| Crystal | Case | Method | Remark | Binding energy Eb of the chlorine 2p3/2 level with respect to the vacuum level of the surface without adsorbates (calibrated to one measured line) [eV] |
|---|---|---|---|---|
| fluorinated monoclinic HfO₂(001) with 7.6 × 10¹⁴ bridging F atoms/cm² | Cl atom (in Cl3Si; bonded to Si, and to Hf of the surface) of reacted SiCl4 (split into Cl3Si (on Hf and O) and Cl (on Hf)), coverage 0.95 per nm² | PBEsol ΔSCF on r²SCAN+rVV10 geometries | its lab check passed, but had no case like this; one of several forms of this termination; the surface is metastable, as it has a lower form; other products may be lower | 205.76 |
| bare (0001) face of beta-Si₃N₄ | Cl atom (bonded to Si, and to Si of the surface; Cl-Si 2.48 Å, Cl-surface Si 2.08 Å) of intact adsorbed Si2Cl6, coverage 0.67 per nm² | PBEsol ΔSCF on r²SCAN+rVV10 geometries | its lab check passed, but had no case like this; the surface is metastable, as it has a lower form; partly dissociated, with a bond stretched by over 18%; at best metastable, as a reacted form is lower | 205.48 |